Calculated properties

tetragonal La3Ta2N5Se2 (I4/mmm, #139), p-type carriers by HSE06 + spin-orbit coupling -> thermopower S with 1e+18 carriers/cm³ at 600 K 543 μV K⁻¹, thermopower S with 1e+19 carriers/cm³ at 600 K 351 μV K⁻¹, thermopower S with 1e+20 carriers/cm³ at 600 K 173 μV K⁻¹, thermopower S with 1e+21 carriers/cm³ at 600 K 68 μV K⁻¹
orthorhombic Hf2N2S (Immm, #71), p-type carriers by r2SCAN + spin-orbit coupling -> thermopower S with 1e+18 carriers/cm³ at 600 K 580 μV K⁻¹, thermopower S with 1e+19 carriers/cm³ at 600 K 383 μV K⁻¹, thermopower S with 1e+20 carriers/cm³ at 600 K 194 μV K⁻¹, thermopower S with 1e+21 carriers/cm³ at 600 K 45 μV K⁻¹